| Formula | Space group | Case | Method | Remark | Result |
|---|---|---|---|---|---|
| zirconium mononitride | Fm-3m, #225 | sheared along [1-10] on the (110) plane with hydrostatic pressure held at 4 GPa, remaining stresses relaxed, stress and strain referenced to the hydrostatically compressed crystal | r2SCAN | - | shear stress based on instantaneous area at a shear strain γ of 1.4% 3.15 GPa; shear stress based on instantaneous area at a shear strain γ of 3.5% 7.91 GPa; shear stress based on instantaneous area at a shear strain γ of 7% 15.6 GPa; shear stress based on instantaneous area at a shear strain γ of 10.5% 22.3 GPa |
| bare anatase TiO2(101) | - | band of the Mo-O stretch of O bonded to Mo (one mode per cell) at the reacting site after the step MoO2Cl2 → MoO2Cl* + Cl*, cell area 1.2 nm² | PBEsol | not checked against measurements; the product may have lower forms; rough, from few k-points | absolute IR intensity A per cell (E ∥ surface, both directions summed) 63 km/mol |
| β-Ga2O3 | C2/m | C on O's site next to Cl on O's site, charge 0, spin 1/2, on the O site with 3 Ga at a mean 1.91 Å and the O site with 4 Ga at a mean 2.01 Å, about Cs symmetry, nucleus: O with 3 Ga at 1.83 to 1.96 Å, 2.85 Å from the atom with the most spin, mean of 2 alike | DD-PBE0 on HSE06 geometries | this charge is never the stable one | ¹⁷O A_iso -18.9 MHz; axial component of the ¹⁷O hyperfine tensor, (A∥ − A_iso)/2 -4.22 MHz; oxygen-17 quadrupole coupling constant (QCC) 6.50 MHz; integrated spin magnetization in the atom's Voronoi volume 0.026 electrons |
| gaseous SiCl(OMe)2 | - | name: chlorodimethoxosilicon | binary-encounter-Bethe (BEB) theory on G0W0 levels//ωB97X-D3(BJ) | not checked against measurements | total electron-impact ionization cross section at 10 eV 0.151 Å²; total electron-impact ionization cross section at 12 eV 0.431 Å²; total electron-impact ionization cross section at 15 eV 1.91 Å²; total electron-impact ionization cross section at 20 eV 5.21 Å²; total electron-impact ionization cross section at 30 eV 10.2 Å²; total electron-impact ionization cross section at 50 eV 14.5 Å² |
| germanium | - | Au(Ge), energetically preferred configuration in each charge state | DD-r2SCAN | the spin is unsure | minimum principal component of the elastic dipole tensor, charge state -1, Fermi level at the valence band maximum (positive for expansion) -6.2 eV; intermediate principal value of the elastic dipole tensor (positive = expansive) for charge state -1, Fermi level at the VBM 5.9 eV; maximum eigenvalue of the elastic dipole tensor P_ij for q = -1 and E_F = E_VBM (positive = expansive) 5.9 eV |
| silicon dioxide | P3_121, #152 | (10-10) face, α-quartz structure, 17.0 Å slab, a corrugated cut whose sides interlock by 1.15 Å, with O outermost on both sides, reconstructed in a cell of 7.31 × 7.31 Å at 96°, on one of the slab's two faces, for the O atom 1.16 Å below the outermost atom | r2SCAN | the slab may have begun to change phase, so it may depend on the thickness; may depend on the slab's thickness | net Bader charge -1.63 e; minimum O-Si distance 1.627 Å |
| Si-C bond-breaking step in the wet etch of Si(OH)F2-CH3 (cluster model of an organosilicate low-k dielectric) by aqueous OH⁻ with N(CH3)4⁺ | - | with 3 extra water molecules treated explicitly, 1 mol L⁻¹ preassembled etchant, via an associative pathway | ωB97M-V/SMD//B3LYP-D4 | this method missed its lab check | electronic energy of the reactant complex relative to the isolated reactants -92.6 kJ/mol; E_el(TS1) − E_el(separated reactants) for Si–O bond formation with 2 H transfers -38.5 kJ/mol; ΔE_el(separated reactants → intermediate adduct) -105.7 kJ/mol; relative electronic energy of transition state 2 (Si-C scission and H transfer, separated reactants as zero) 50.6 kJ/mol; product complex (PC) electronic energy relative to infinitely separated reactants -208.2 kJ/mol |
| B-site Mn substitutional in a freestanding hexagonal BN sheet | - | - | dielectric-dependent range-separated hybrid r2SCAN | the conduction band edge is a weakly bound state; such values missed their lab check | (0/+) donor level below the conduction band 5.94 eV; (-/0) acceptor level below the conduction band 3.20 eV |